First-principles data

Nb at the bcc Mo Σ11 (332)[1-10] symmetric tilt boundary, one solute atom per 0.93 nm² by PBEsol (remark: the same calculation in r2SCAN missed its lab check) => solute binding energy at the most stable site relative to a substitutional site in bulk Mo, negative if bound -0.19 eV